Calculated properties

A Pb-on-Al substitution (PbAl) in a sheet of aluminum chloride (AlCl3) (site fraction 1/8) was studied in HSE06, where its electron affinity equals 6.50 eV. Within TASK, a sheet of AuGaBrI3 [P1] (2 layers) (remark: doubtful) is found to have an electron affinity of 4.05 eV. Within optB88-vdW, a sheet of InGa2Te2Se [Cm] (1 layer) is found to have an electron affinity of 3.66 eV. Within HISS, the (110) surface of Pb2CdSeTe2 [C2/m] (8.3 Å film) is found to have an electron affinity of 3.36 eV. Within optB88-vdW, the (100) surface of lithium zinc phosphate (LiZnPO4) [No. 82] (film 7.1 angstroms in thickness) is found to have an electron affinity of 3.66 eV. Within r2SCAN, the (11-20) surface of RbSnInCl6 [No. 149] (film 10.6 angstroms in thickness) is found to have an electron affinity of 3.47 eV. Within HSEsol, a (10-10) film of Li3YAs2 (about 11 Å thick (on the ordered crystal's own axes), with Na for the outermost Li) is found to have an electron affinity of 2.67 eV. The (001) surface of Hg3ZrSe2Br6 [P21/c] (20.3 Å film) was studied in r2SCAN+D3(BJ)-ATM, where its electron affinity equals 4.58 eV. Within r2SCAN, the (001) surface of Sr3In2P4 [Pnnm] (8.6 Å film) is found to have an electron affinity of 3.02 eV. The (100) surface of ordered In0.5Al0.5Sb [No. 115] (film 15.7 angstroms in thickness) was studied in r2SCAN, where its electron affinity equals 4.01 eV. Within r2SCAN+D3(BJ), a sheet of ordered GaTe0.25Se0.25S0.5 [No. 6] (2-layer) (remark: doubtful) is found to have an electron affinity of 3.64 eV. The (100) surface of orthorhombic indium tungstate (film 13.5 angstroms in thickness) was studied in HISS, where its electron affinity equals 3.56 eV.